Calculated properties

At the WC level, Ni₇W₆ (space group R3̄m, No. 166) (biaxially strained by +1% in the (0001) plane) shows a calculated band-gap energy of 0.00 eV.
Measurements on unstrained NbS (WC type, P-6m2) find a = 3.32, c = 3.23 Å (S-poor, in equilibrium with Nb, X-ray powder diffraction). According to r2SCAN meta-GGA, NbS (space group P-6m2) (+1.5% biaxial strain in the (0001) plane) has a lattice parameter a of 3.350 Å, a c lattice constant of 3.282 Å, a density of 6.506 g/cm^3, a mean nearest-neighbor separation of 2.536 Å, a shortest Nb–X distance (X in the first shell) of 2.536 Å and a maximum first-shell bond length around niobium of 2.536 Å.
At the DFT (PBEsol) level, AlAu₃Sr₂Si₄ (space group P4̄m2, No. 115) shows an average DOS within approximately ±0.2 eV of the Fermi level of 0.284 states/eV per atom.
According to DFT (PBEsol), Ir₃Ru₂NiBa₃As₆ (space group F222, No. 22) ((100) biaxial strain, ε∥ = +2.4%, ε⊥ = 0) has an average DOS within approximately ±0.4 eV of the Fermi level of 0.605 states/eV per atom, a strain energy of 13.92 meV/atom and an average in-plane stress (tensile positive) of 4.180 GPa.
According to evGW@r²SCAN, TiZr₂HfO₈ (space group C222, No. 21) has a calculated lowest direct band-gap energy E_dir of 5.901 eV.
At the DFT (PBEsol) level, Hg₄MgS₂Se₃ (space group Imm2, No. 44) shows a ΔHf of -0.38 eV atom⁻¹.
At the PBEsol+DMFT level, VBaNaF₆ (space group P312, No. 149) (biaxially strained by +1% in the (0001) plane) shows a maximum long-time d-shell magnetic moment in the paramagnetic phase of 1.964 μB and a largest instantaneous d-shell magnetic moment of 2.079 μB.
At the HSE06 hybrid DFT level, GaNi₆Mg (space group P4/mmm, No. 123) (with the lattice vectors of MgPt₆Ga) shows an average DOS within approximately ±0.2 eV of the Fermi level of 0.457 states/eV per atom, a spin polarisation near the Fermi level of -40.44 % and a largest local spin magnetic moment μ_spin of 0.752 μB.
According to optPBE-vdW, Sr4Sn3Si (space group Pmm2) (on the lattice of Sr4Ga3Si) has an average DOS within approximately ±0.2 eV of the Fermi level of 0.459 states/eV per atom.
At the rev-vdW-DF2 level, AlInO₃ (space group R3c, No. 161) (biaxially strained by -1.5% in the (0001) plane) shows a hole eff. mass (directional harmonic avg.) of 2.151 m0.
According to BEEF-vdW, RuLaC₂ (space group Cmcm, No. 63) has a volume per atom of 14.5 Å^3/atom.
At the HSE06 hybrid DFT level, In₂CN₂O₂ (space group P3̄m1, No. 164) shows a calculated lowest direct band-gap energy E_dir of 3.523 eV.
At the r²SCAN+rVV10 level, AlIrTiCa (space group P4₂22, No. 93) (remark: doubtful: it includes the strain energy of another functional's geometry) shows a ΔHf of -0.38 eV atom⁻¹.
At the r2SCAN meta-GGA level, AgW₄ (space group I4/m, No. 87) shows a ΔHf of 0.52 eV atom⁻¹.
When SnSe2 (P-3m1) is measured, the formation enthalpy is -124.7 kJ/mol, or -0.4308 eV/atom (298 K). At the r²SCAN+rVV10 level, tin diselenide (SnSe₂) (space group Pa3̄, No. 205) shows a ΔHf of -0.22 eV atom⁻¹.
According to ωB97X, O (space group P42/mnm) (at 1.5 GPa) has a calculated band-gap energy of 8.78 eV.
According to HSE06 hybrid DFT, In2Al4As5Bi (space group P3m1) (-1.5% biaxial strain in the (0001) plane) has a lattice parameter a of 4.115 Å, a c lattice constant of 20.84 Å, a density of 5.006 g/cm^3, a mean nearest-neighbor separation of 2.503 Å, a shortest Bi–X distance (X in the first shell) of 2.631 Å and a maximum first-shell bond length around bismuth of 2.724 Å.
According to DFT-LDA, CoUSb₂ (space group P4/nmm, No. 129) (remark: not the ground state) has a calculated band-gap energy of 0.00 eV.
At the DFT (PBEsol) level, strontium nickel niobate (Sr₃NiNb₂O₉) (space group P3̄m1, No. 164) (remark: doubtful) shows an electron effective mass m* of 0.95 m0.
At the DFT (PBEsol) level, MnFe5Ga4 (space group P4/mmm) shows a ΔHf of -0.10 eV atom⁻¹.
According to SevenNet-l3i5 (machine-learned potential), Pd2Pt6In (space group Imm2) (+2.25% biaxial strain in the (100) plane) has a volume per atom of 16.2 Å^3/atom.
According to r2SCAN meta-GGA, Ga₁₂W (space group Im3̄, No. 204) (with the lattice vectors of WAl₁₂) has an average DOS within approximately ±0.4 eV of the Fermi level of 0.286 states/eV per atom.
At the HSE06+D3 level, C₅H₈NO₃PS (space group P2₁/c, No. 14) (remark: doubtful) shows an electron effective mass m* of 8.35 m0.
At the vdW-DF2 level, RuCoP₂ (space group P2₁/m, No. 11) ([010] axis strained uniaxially by -0.5%) shows a calculated band-gap energy of 0.00 eV.
According to DFT (PBEsol), NiPdScMg (space group F4̄3m, No. 216) has a C44 of 53.89 GPa, a Hill-averaged Poisson ratio of 0.358, a polycrystalline longitudinal sound velocity of 5.029 km/s, a transverse elastic wave velocity in the polycrystal of 2.367 km/s and a ΘD (elastic) of 317.7 K.
According to BEEF-vdW, Ti4HfSiN2 (space group P-6m2) has an average DOS within approximately ±0.2 eV of the Fermi level of 0.679 states/eV per atom.
According to PET-OMat-S (machine-learned potential), Ni₃PtCo₂Fe₄ (space group Amm2, No. 38) has a volume per atom of 11.7 Å^3/atom.
According to r2SCAN meta-GGA, LiNi5 (space group Cmmm) has a ΔHf of 0.04 eV atom⁻¹.
At the r2SCAN meta-GGA level, MgHg₃STe₃ (space group R3m, No. 160) (remark: without LO-TO splitting) shows a highest optical phonon frequency at Γ of 264 cm⁻¹.
According to r2SCAN meta-GGA, NiCo₃Ti₂SiGe₃ (space group P1, No. 1) ([100] axis strained uniaxially by +2%) has a maximum first-shell bond length around titanium of 3.220 Å and an average Poisson strain of -0.499 %.
According to rev-vdW-DF2, Ag3Pd3InSb (space group Imm2) (-1.2% biaxial strain in the (010) plane) has an average DOS within approximately ±0.2 eV of the Fermi level of 0.380 states/eV per atom.
According to HSE06+D3(BJ), Sn₂NbS₆ (space group C2/m, No. 12) ([001] axis strained uniaxially by -3%) has an average DOS within approximately ±0.2 eV of the Fermi level of 0.120 states/eV per atom.